Simulation summary

According to r2SCAN, a Ga atom (neighbours O at 1.85, 1.85 and 1.89 Å; nearest metal Ga at 2.82 Å; 1.41 Å from the defect) with the most spin in its sphere at an O vacancy with one H 2.9 Å away (charge 0; as H on metal; the missing O was bonded to 3 Ga; the metals nearest to the vacant site are Ga at 1.4 Å, Ga at 1.8 Å, Ga at 2.6 Å, Ga at 3.4 Å and Ga at 3.5 Å) in amorphous Ga2O3 (remark: not checked against measurements; a learned potential made the glass; this method's Ga and In couplings were 30 to 70% too small in two measured radicals; the isotropic part lacks core polarization; this form is never the stable one in HSE06) has an a_iso for ⁶⁹Ga of 2158 MHz, a smallest-magnitude principal value of the ⁶⁹Ga hyperfine tensor of 2087 MHz, an intermediate-magnitude principal component of the gallium-69 hyperfine interaction of 2093 MHz and a gallium-69 principal hyperfine parameter A of largest magnitude of 2295 MHz.